Q: What does r2SCAN+rVV10 give for the band of the antisymmetric deformation of CH3 bonded to C (mixed with the umbrella of CH3 bonded to C; the 3rd highest in wavenumber of 3 such; one mode per cell) at the reacting site after the step Cu(acac)2 → Cu(acac)* + acac* on bare Ru(0001) (1.0 nm² cell) (remark: the product may have lower forms)?
A: The portion of the band attributable to the stated motion is 58 %.

Q: What does ωB97M-V/SMD//B3LYP-D4 give for acid hydrolysis of the Si–N bond of SiF2-NH in the SiF2NH(SiH2NH)3 ring (silicon nitride cluster model) with H3O⁺ in aqueous solution (3 additional explicit H₂O, etchant at 1 mol L⁻¹, associative reaction path) (remark: this method missed its lab check; the change with temperature is unreliable; ωB97M-V's Si-N barriers are far below those from measured etch rates)?
A: The effective activation Gibbs energy at 80 °C (maximum rise above the lowest preceding minimum, reactants included) is 62.7 kJ mol⁻¹, the decadic logarithm of the Eyring–Polanyi rate per bond in s⁻¹ at 80 °C with etchant at 1 mol dm⁻³ is 3.6, the effective activation Gibbs energy at 160 °C (maximum rise above the lowest preceding minimum, reactants included) is 76.7 kJ mol⁻¹ and the decadic logarithm of the Eyring–Polanyi rate per bond in s⁻¹ at 160 °C with etchant at 1 mol dm⁻³ is 3.7.

Q: What does r2SCAN+rVV10 give for the ligand transfer F* + SiHCl(CH3)2 → Cl* + SiHF(CH3)2, which hands Cl to a top Pb atom (originally bonded to 7 F) on PbF2 (β polymorph), (111) surface (lateral cell area of 1.35 nm²) (remark: not checked against measurements)?
A: The energy of the most strongly bound state found relative to the separated reactants is -1.47 eV.

Q: What does optB88-vdW//rev-vdW-DF2 give for the reaction SiH3N(CH3)2* → N(CH3)2* + SiH3* on Ni-terminated δ-Ni2Si(100) (axes b < a < c) precovered with 2.9 PF3 per nm² (simulation cell of 1.05 nm² in the surface plane) (remark: the same calculation in rev-vdW-DF2 missed its lab check on clean surfaces' barriers)?
A: The Ea,app (from the gas-phase reactant) is -1.21 eV and the ΔΔE_TS (covered − clean, each vs. gas phase) is 0.05 eV.

Q: What does r2SCAN with HSE06 band edges give for Rh on B's site in BN in F-43m (remark: less sure for a partly filled d or f shell; a charge may not be stable; the host's gap may be too narrow)?
A: The (1−/2−) defect level above the top of the valence band is 5.56 eV and the (1−/2−) defect level below the bottom of the conduction band is 0.23 eV.

Q: What does rev-vdW-DF2//r2SCAN+rVV10 give for the removal of one surface atom as Ag(g) on initially clean Ag(111) after adsorption of 10.4 S atoms per nm² (lateral cell area of 0.86 nm²) (remark: not checked against measurements; a rebuilt layer, which a real surface needn't reach; an upper bound)?
A: The E_removal (easiest site found, any ligands from the surface) is 2.92 eV.

Q: What does DD-PBE0 on HSE06 geometries give for a sodium–sulfur defect pair (Na_{i}–S_{O}) in quartz (silicon dioxide) in P3221, #154 (charge 0, spin 1/2, about C1 symmetry, nucleus: Si with 3 O at 1.69 to 1.73 Å and 1 S at 2.24 Å, with the most spin) (remark: the isotropic part lacks core polarization)?
A: The isotropic hyperfine constant a(²⁹Si) is -1356 MHz and the anisotropic part b of the silicon-29 hyperfine interaction (where A∥ = a + 2b) is -46.2 MHz.

Task: estimate the LAK with a full core hole on r2SCAN geometries result for an O atom (neighbours Zn at 1.89 Å (which has 3 O), Zn at 1.99 Å (4 O), Zn at 2.10 Å (6 O), In at 2.19 Å (6 O); 2.65 Å from the defect) at an O vacancy (charge 0; the missing O was bonded to 1 In and 3 Zn; nearest metals In at 1.9 Å, Zn at 2.0 Å, Zn at 2.3 Å, Zn at 2.4 Å and In at 2.9 Å) in In-Zn-O in the amorphous phase (In:Zn at. ratio 1:1) (spectrum broadened by 1 eV, photon energies calibrated using the experimental ZnO peak) (remark: not checked against measurements; a learned potential made the glass; it may ionize in a larger cell).
Answer: cross section at the 1st of 2 maxima in the O K-edge NEXAFS spectrum 1.03 Mb and O K-edge absorption cross section at the 2nd of 2 peaks 0.71 Mb

Q: What does rev-vdW-DF2 on r2SCAN+rVV10 geometries give for single Ta atom on suspended pristine single-layer 1H-WSe2, 4% biaxial tension applied (remark: the same calculation in r2SCAN+rVV10 missed its lab check)?
A: The depth of the deepest binding site below the free-atom energy (positive if bound) is 5.70 eV.

Task: estimate the PBEsol on HSE06 geometries result for a titanium–aluminum defect pair (Ti_{Hf}–Al_{Hf}) in HZO (HfZrO4) in Pc, #7 (polar orthorhombic phase, Hf and Zr in alternate (001) planes, charge 0, spin 1/2, about C1 symmetry, nucleus: Zr with 7 O at 2.01 to 2.28 Å, 2.25 Å from the atom with the most spin) (remark: a lower, rearranged state exists; the isotropic part lacks core polarization).
Answer: ⁹¹Zr anisotropic hyperfine coupling constant b (A∥ = a + 2b) -0.53 MHz

Task: estimate the r2SCAN+rVV10 on rev-vdW-DF2 geometries result for an ordered monolayer of C6H6O (R-OH → RO* + ½ H2, R = phenyl) on (111) face of bare iridium (5.24 molecules per square nanometre, with 2 in the computational cell) (remark: this kind of calculation missed its lab check; such changes were mostly too negative).
Answer: change in work function after coating (Δφ) -1.47 eV

Q: What does r2SCAN on r2SCAN+rVV10 geometries give for intact adsorbed tBuNH2 on clean (111) surface of copper (at a coverage of 1.14/nm²)?
A: The Φ_(surface+adsorbate) is 3.53 eV.